First-principles data

LiBa$_2$AgP$_2$ (P-6m2) was studied in DFT-HSE06, where its computed E$_g$ equals 1.16 eV. BNbO$_4$ (F-43m) (+1% biaxial strain parallel to (001)) was studied in DFT-HSE06, where its computed minimum vertical band gap equals 6.193 eV. TaNb3Ni2 (Amm2) (-0.8% biaxial strain in the (100) plane) was studied in DFT-r2SCAN, where its computed E$_g$ equals 0.00 eV. Within DFT-PBEsol, Sc$_4$N$_2$SbTe (P-6m2) is found to have a density of states N(E) averaged over approximately E$_F$ ± 0.2 eV of 0.592 states/eV per atom, a Hill shear modulus of 67.45 GPa, a polycrystalline Young's modulus (Hill) of 170.2 GPa, an elastic stiffness constant C$_{11}$ of 197.8 GPa, an elastic stiffness constant C$_{12}$ of 78.96 GPa and an elastic stiffness constant C$_{13}$ of 73.64 GPa. SrSn$_2$Bi (P4/mmm) was studied in DFT-HSE06, where its formation energy from the elements equals -0.38 eV/atom. BiTaS$_4$ (I4$_1$/a) was studied in MACE-MPA-0 (machine-learned potential), where its formation energy from the elements equals -0.48 eV/atom. Within DFT (LDA), NbCoCuAl (F-43m) (remark: doubtful: the gap is so narrow that the bands may be crossed or inverted) is found to have a computed E$_g$ of 0.13 eV. Fr2CuAgTiS4 (C222) was studied in r²SCAN+D3(BJ)-ATM, where its mean atomic volume equals 26.9 Å³ per atom. Within LAK, AlB$_3$P$_2$Bi$_2$ (Cmm2) is found to have a formation energy from the elements of 0.46 eV/atom. Within DFT-PBEsol, Ga$_3$BP$_4$ (R3m) is found to have a formation energy from the elements of -0.23 eV/atom. KTlTeSe$_4$ (Cm) (+0.8% biaxial strain parallel to (001)) was studied in DFT-PBEsol (remark: without LO-TO splitting), where its top zone-centre optical mode equals 234 cm⁻¹. Within rVV10, CaTlSCl (R3m) (remark: without LO-TO splitting) is found to have a top zone-centre optical mode of 251 cm⁻¹. zinc blende ZnSe (+1% uniaxial deformation along [110]) was studied in HSE12s, where its computed minimum vertical band gap equals 2.581 eV. As measured, unstrained ZnSe (F-43m) has a band gap of 2.6 eV (0 K). Within DFT-HSE06, Pd2CuSn4 (R-3m) (+0.8% biaxial strain in the (10-10) plane) is found to have a mean atomic volume of 20.9 Å³ per atom. Si$_6$CSn$_2$Ge$_3$ (C2) (-1.6% biaxial strain parallel to (001)) was studied in DFT-PBEsol, where its total energy per atom referenced to zero strain equals 5.403 meV atom⁻¹ and its avg. in-plane stress (+ = tension) equals -2.695 GPa. Within MS2, CaLaNi2As2 (P-3m1) is found to have a density of states N(E) averaged over approximately E$_F$ ± 0.2 eV of 0.369 states/eV per atom.